When Ni3Ag3Au2In16 in I222 is calculated with SG4 (remark: doubtful: it includes the strain energy of another functional's geometry), the ΔE_mix vs. Ibam Ag₃AuIn₈ and Ibam Ni₃AuIn₈ is 18.94 meV per atom.